| crystal | symmetry | system | functional | basal-plane resistivity due to electron-phonon scattering at room temperature [μΩ-cm] | ρ_c (phonon-limited, 300 K) [μΩ-cm] | λ | electronic mean free path at room temperature [nm] |
|---|---|---|---|---|---|---|---|
| Ta2CO | P-3m1 | - | DFT-r2SCAN | 47.85 | 426.7 | 0.855 | 2.578 |
| Ga6NbTi | P4/mmm | using the TiNbAl6 cell parameters | DFT-PBEsol | 20.27 | 24.34 | 0.155 | 13.01 |